Q: What does PET-OMAD-S (machine-learned potential) give for HfNb2Mo3 (P4/mmm)?
A: The GH is 42.98 GPa, the VRH-averaged elastic modulus E is 119.2 GPa, the c11 is 271.0 GPa, the c12 is 134.4 GPa, the c13 is 129.2 GPa and the c33 is 261.1 GPa.

Q: What does DFT (PBEsol) give for Hg3Mg3Se5Te (P3m1, No. 156)?
A: The GH is 13.04 GPa, the VRH-averaged elastic modulus E is 35.78 GPa, the c11 is 65.58 GPa, the c12 is 40.95 GPa, the c13 is 33.48 GPa and the c33 is 72.07 GPa.

Q: What does PET-OMat-S (machine-learned potential) give for AgBSSe (I212121, No. 24)?
A: The GH is 27.87 GPa, the VRH-averaged elastic modulus E is 74.88 GPa, the ω_max(Γ) of the simulation cell is 636.5 cm⁻¹, the νH is 0.344, the polycrystalline longitudinal sound velocity is 4.674 km/s and the S-wave velocity of the polycrystalline material is 2.281 km/s.

Q: What does PET-OMat-S (machine-learned potential) give for Cr5FeIr2N2 (I4/mmm, No. 139)?
A: The GH is 128.0 GPa, the VRH-averaged elastic modulus E is 315.6 GPa, the ω_max(Γ) of the simulation cell is 682.6 cm⁻¹, the νH is 0.233, the polycrystalline longitudinal sound velocity is 5.794 km/s and the S-wave velocity of the polycrystalline material is 3.419 km/s.